Simulation summary

At the harmonic transition-state theory on r²SCAN+rVV10//rev-vdW-DF2 level, the reaction SiI2OC(CH3)(CHC(CH3)(O))* → SiIOC(CH3)(CHC(CH3)(O))* + I* on Ru/Si-terminated CsCl-type RuSi(110) (remark: the same calculation in rev-vdW-DF2 missed its lab check on barriers) shows a log10 of the rate constant of the forward reaction in s⁻¹ at 200 °C of 8.2, a log10 of the rate constant of the forward reaction in s⁻¹ at 300 °C of 8.8, a log10 of the rate constant of the forward reaction in s⁻¹ at 400 °C of 9.2 and a common logarithm of the rate constant of the back reaction in s⁻¹ per site, at 300 °C and unit coverages of 6.7.

At the harmonic transition-state theory on r²SCAN+rVV10//rev-vdW-DF2 level, AlH2F(ads) → AlH2(ads) + F(ads) on NiAl(110) with mixed Al/Ni termination (remark: the same calculation in rev-vdW-DF2 missed its lab check on barriers) shows a log10 of the rate constant of the forward reaction in s⁻¹ at 200 °C of 3.3, a log10 of the rate constant of the forward reaction in s⁻¹ at 300 °C of 5.0, a log10 of the rate constant of the forward reaction in s⁻¹ at 400 °C of 6.3, a common logarithm of the rate constant of the back reaction in s⁻¹ per site, at 300 °C and unit coverages of 11.9 and a log10 of the reactive sticking probability at 300 °C of 0.0.

According to harmonic transition-state theory on r²SCAN+rVV10//rev-vdW-DF2, the reaction CH3CNHCH2* → CH3CNHCH* + H* on Ru(10-15) (remark: the same calculation in rev-vdW-DF2 missed its lab check on barriers) has a log10 of the rate constant of the forward reaction in s⁻¹ at 200 °C of 10.2, a log10 of the rate constant of the forward reaction in s⁻¹ at 300 °C of 10.7, a log10 of the rate constant of the forward reaction in s⁻¹ at 400 °C of 11.1 and a common logarithm of the rate constant of the back reaction in s⁻¹ per site, at 300 °C and unit coverages of 6.0.

According to harmonic transition-state theory on optB88-vdW//rev-vdW-DF2, the reaction Ir(MeCp)(cod)* → Ir(cyclo[CCH2CH2CHCHCH2CH2CH])(MeCp)* + H* on Ir(111) precovered with 0.6 (MeCp) per nm² (1.61 nm² cell, cod: 1,5-cyclooctadiene) (remark: the same calculation in rev-vdW-DF2 missed its lab check on clean surfaces' barriers; may be too fast, as any rise to the separated fragments isn't counted) has a log10 of the rate constant of the forward reaction in s⁻¹ at 200 °C of 4.3, a log10 of the rate constant of the forward reaction in s⁻¹ at 300 °C of 5.6 and a log10 of the rate constant of the forward reaction in s⁻¹ at 400 °C of 6.4.

At the harmonic transition-state theory on RPBE//rev-vdW-DF2 level, the reaction Mo(N(CH3)2)2(NH)* → Mo(HN(CH3)2)(N(CH3)2)N* on Mo/N-terminated β-Mo2N(001) shows a log10 of the rate constant of the forward reaction in s⁻¹ at 200 °C of 5.8, a log10 of the rate constant of the forward reaction in s⁻¹ at 300 °C of 7.4, a log10 of the rate constant of the forward reaction in s⁻¹ at 400 °C of 8.5 and a common logarithm of the rate constant of the back reaction in s⁻¹ at 300 °C of 6.9.

According to harmonic transition-state theory on optB88-vdW//rev-vdW-DF2, the conversion of PO* to O* + P* on a δ-Ni2Si(100) slab terminated by its Ni layer (bulk axes b < a < c) (remark: the same calculation in rev-vdW-DF2 missed its lab check on barriers) has a log10 of the rate constant of the forward reaction in s⁻¹ at 200 °C of 11.7, a log10 of the rate constant of the forward reaction in s⁻¹ at 300 °C of 11.9 and a log10 of the rate constant of the forward reaction in s⁻¹ at 400 °C of 12.0.

According to harmonic transition-state theory on rev-vdW-DF2, scission of C2H4* into CH2CH* and H* on Si-terminated MnP-type RhSi(011) (cell axes ordered b < a < c) (remark: this method missed its lab check on barriers) has a log10 of the rate constant of the forward reaction in s⁻¹ at 200 °C of 4.9, a log10 of the rate constant of the forward reaction in s⁻¹ at 300 °C of 6.3, a log10 of the rate constant of the forward reaction in s⁻¹ at 400 °C of 7.3, a common logarithm of the rate constant of the back reaction in s⁻¹ per site, at 300 °C and unit coverages of 7.5 and a log10 of the reactive sticking probability at 300 °C of -2.1.

At the harmonic transition-state theory on RPBE//rev-vdW-DF2 level, the reaction Ir(C2H4)2(Cp)* → Ir(C2H4)(Cp)* + C2H4* on Al/Ir-terminated IrAl(110) (remark: only an estimate, as no saddle converged; the reactant is unbound in this method, so this means little) shows a log10 of the rate constant of the forward reaction in s⁻¹ at 200 °C of -6.5, a log10 of the rate constant of the forward reaction in s⁻¹ at 300 °C of -2.9 and a log10 of the rate constant of the forward reaction in s⁻¹ at 400 °C of -0.3.

According to harmonic transition-state theory on optB88-vdW//rev-vdW-DF2, the reaction BHCl2* → BHCl* + Cl* on Mo(111) (remark: the same calculation in rev-vdW-DF2 missed its lab check on barriers; a reactant or product has no intact minimum; further bonds break past the saddle) has a log10 of the rate constant of the forward reaction in s⁻¹ at 200 °C of 12.2, a log10 of the rate constant of the forward reaction in s⁻¹ at 300 °C of 12.3, a log10 of the rate constant of the forward reaction in s⁻¹ at 400 °C of 12.4 and a log10 of the reactive sticking probability at 300 °C of 0.0.

According to harmonic transition-state theory on RPBE//rev-vdW-DF2, the H-elimination step cyclo[CCCHCHCHCH]* → cyclo[CCCCHCHCH]* + H* on an Rh(211) slab has a log10 of the rate constant of the forward reaction in s⁻¹ at 200 °C of 3.7, a log10 of the rate constant of the forward reaction in s⁻¹ at 300 °C of 5.4, a log10 of the rate constant of the forward reaction in s⁻¹ at 400 °C of 6.6 and a common logarithm of the rate constant of the back reaction in s⁻¹ per site, at 300 °C and unit coverages of 4.1.

At the harmonic transition-state theory on rev-vdW-DF2 level, the decomposition of Ti(CH2)Cl3* into TiCl3* + CH2* on the Si-terminated (021) facet of TiSi2 in the C49 structure (cell axes a < c < b) (remark: this method missed its lab check on barriers) shows a log10 of the rate constant of the forward reaction in s⁻¹ at 200 °C of 7.7, a log10 of the rate constant of the forward reaction in s⁻¹ at 300 °C of 8.5 and a log10 of the rate constant of the forward reaction in s⁻¹ at 400 °C of 9.1.

According to harmonic transition-state theory on RPBE//rev-vdW-DF2, CH3CH2CH2(ads) → CH3CHCH2(ads) + H(ads) on CoAl(110) with mixed Al/Co termination has a log10 of the rate constant of the forward reaction in s⁻¹ at 200 °C of 9.7, a log10 of the rate constant of the forward reaction in s⁻¹ at 300 °C of 10.1, a log10 of the rate constant of the forward reaction in s⁻¹ at 400 °C of 10.4 and a common logarithm of the rate constant of the back reaction in s⁻¹ per site, at 300 °C and unit coverages of 5.2.

According to harmonic transition-state theory on optB88-vdW//rev-vdW-DF2, the surface reaction TiHCl3* → TiCl3* + H* on the Al-terminated γ-TiAl(110) surface (remark: the same calculation in rev-vdW-DF2 missed its lab check on barriers) has a log10 of the rate constant of the forward reaction in s⁻¹ at 200 °C of 8.0, a log10 of the rate constant of the forward reaction in s⁻¹ at 300 °C of 9.0, a log10 of the rate constant of the forward reaction in s⁻¹ at 400 °C of 9.7 and a common logarithm of the rate constant of the back reaction in s⁻¹ per site, at 300 °C and unit coverages of 8.4.

According to harmonic transition-state theory on rev-vdW-DF2, the reaction CH2NH2* → CHNH2* + H* on Ni/Si-terminated NiSi(111) (remark: this method missed its lab check on barriers) has a log10 of the rate constant of the forward reaction in s⁻¹ at 200 °C of 1.2, a log10 of the rate constant of the forward reaction in s⁻¹ at 300 °C of 3.4, a log10 of the rate constant of the forward reaction in s⁻¹ at 400 °C of 5.0 and a common logarithm of the rate constant of the back reaction in s⁻¹ per site, at 300 °C and unit coverages of 1.6.

At the harmonic transition-state theory on optB88-vdW//rev-vdW-DF2 level, the reaction CH3CCHCCH* → CH3CCH* + CHC* on Si-terminated NiSi2(111) (remark: the same calculation in rev-vdW-DF2 missed its lab check on barriers) shows a log10 of the rate constant of the forward reaction in s⁻¹ at 200 °C of -5.6, a log10 of the rate constant of the forward reaction in s⁻¹ at 300 °C of -2.2, a log10 of the rate constant of the forward reaction in s⁻¹ at 400 °C of 0.2 and a common logarithm of the rate constant of the back reaction in s⁻¹ per site, at 300 °C and unit coverages of 8.3.

At the harmonic transition-state theory on rev-vdW-DF2 level, the ε-TaN(10-11) surface reaction Ta(NH2)I4(ad) + H(ad) → Ta(NH2)I3(ad) + HI(ad) (N termination) (remark: this method missed its lab check on barriers; close to its periodic image, so may depend on the cell's size; the barrier may be far too high, as the path may not begin at the reactant's lowest pose; no saddle, and the path may rise further) shows a base-10 logarithm of the per-site forward rate constant in s⁻¹ at 200 °C and unit coverages of -21.5, a base-10 logarithm of the per-site forward rate constant in s⁻¹ at 300 °C and unit coverages of -15.5, a base-10 logarithm of the per-site forward rate constant in s⁻¹ at 400 °C and unit coverages of -11.2 and a common logarithm of the rate constant of the back reaction in s⁻¹ per site, at 300 °C and unit coverages of -5.6.

According to harmonic transition-state theory on RPBE//rev-vdW-DF2, the SiBr* → Br* + Si* step on silicon-terminated TaSi2(10-12) (remark: the saddle has no imaginary mode on a rigid slab; an earlier saddle may be higher) has a log10 of the rate constant of the forward reaction in s⁻¹ at 200 °C of 4.5, a log10 of the rate constant of the forward reaction in s⁻¹ at 300 °C of 5.9, a log10 of the rate constant of the forward reaction in s⁻¹ at 400 °C of 6.9 and a common logarithm of the rate constant of the back reaction in s⁻¹ per site, at 300 °C and unit coverages of 5.6.

At the harmonic transition-state theory on RPBE//rev-vdW-DF2 level, the bond scission of adsorbed WH2 that gives WH* and H* on tungsten (110) shows a log10 of the rate constant of the forward reaction in s⁻¹ at 200 °C of 7.4, a log10 of the rate constant of the forward reaction in s⁻¹ at 300 °C of 8.4, a log10 of the rate constant of the forward reaction in s⁻¹ at 400 °C of 9.1 and a common logarithm of the rate constant of the back reaction in s⁻¹ per site, at 300 °C and unit coverages of 10.1.

According to harmonic transition-state theory on optB88-vdW//rev-vdW-DF2, the decomposition of adsorbed Ti(N(CH3)2)(NH) to adsorbed Ti(NH) and N(CH3)2 species on the N/Ti-terminated (100) surface of TiN (remark: the same calculation in rev-vdW-DF2 missed its lab check on barriers; an earlier saddle may be higher) has a log10 of the rate constant of the forward reaction in s⁻¹ at 200 °C of -4.2, a log10 of the rate constant of the forward reaction in s⁻¹ at 300 °C of -1.2, a log10 of the rate constant of the forward reaction in s⁻¹ at 400 °C of 0.9 and a common logarithm of the rate constant of the back reaction in s⁻¹ per site, at 300 °C and unit coverages of 11.0.

According to harmonic transition-state theory on RPBE//rev-vdW-DF2, the reaction SiHCH3* → SiCH3* + H* on Cu(111) has a log10 of the rate constant of the forward reaction in s⁻¹ at 200 °C of 11.6, a log10 of the rate constant of the forward reaction in s⁻¹ at 300 °C of 11.9, a log10 of the rate constant of the forward reaction in s⁻¹ at 400 °C of 12.1 and a common logarithm of the rate constant of the back reaction in s⁻¹ per site, at 300 °C and unit coverages of 10.8.

According to harmonic transition-state theory on rev-vdW-DF2, the reaction SiH2* → SiH* + H* on Si-terminated NbSi2(10-12) (remark: this method missed its lab check on barriers) has a log10 of the rate constant of the forward reaction in s⁻¹ at 200 °C of 13.0, a log10 of the rate constant of the forward reaction in s⁻¹ at 300 °C of 13.1, a log10 of the rate constant of the forward reaction in s⁻¹ at 400 °C of 13.1 and a common logarithm of the rate constant of the back reaction in s⁻¹ per site, at 300 °C and unit coverages of 9.7.

According to harmonic transition-state theory on optB88-vdW//rev-vdW-DF2, the reaction COH* → OH* + C* on Si-terminated hexagonal MoSi2(10-11) (remark: the same calculation in rev-vdW-DF2 missed its lab check on barriers) has a log10 of the rate constant of the forward reaction in s⁻¹ at 200 °C of 5.5, a log10 of the rate constant of the forward reaction in s⁻¹ at 300 °C of 6.7, a log10 of the rate constant of the forward reaction in s⁻¹ at 400 °C of 7.6 and a common logarithm of the rate constant of the back reaction in s⁻¹ per site, at 300 °C and unit coverages of -6.2.

According to harmonic transition-state theory on r²SCAN+rVV10//rev-vdW-DF2, the reaction Al(iPr-amd)(CH3)2* → Al(iPr-amd)(CH3)* + CH3* on Al-terminated θ-CuAl2(001) (iPr-amd: N,N'-diisopropylacetamidinate) (remark: the same calculation in rev-vdW-DF2 missed its lab check on barriers; the barrier may be too low, as DFT didn't follow the whole path) has a log10 of the rate constant of the forward reaction in s⁻¹ at 200 °C of 9.3, a log10 of the rate constant of the forward reaction in s⁻¹ at 300 °C of 10.2, a log10 of the rate constant of the forward reaction in s⁻¹ at 400 °C of 10.7, a common logarithm of the rate constant of the back reaction in s⁻¹ per site, at 300 °C and unit coverages of 5.6 and a log10 of the reactive sticking probability at 300 °C of -2.2.

At the harmonic transition-state theory on r²SCAN+rVV10//rev-vdW-DF2 level, CH3N(CH)CH2* → CH3NCH2* + CH* on Al-terminated RuAl(100) (remark: the same calculation in rev-vdW-DF2 missed its lab check on barriers) shows a log10 of the rate constant of the forward reaction in s⁻¹ at 200 °C of 2.6, a log10 of the rate constant of the forward reaction in s⁻¹ at 300 °C of 4.6, a log10 of the rate constant of the forward reaction in s⁻¹ at 400 °C of 6.0 and a common logarithm of the rate constant of the back reaction in s⁻¹ per site, at 300 °C and unit coverages of 7.3.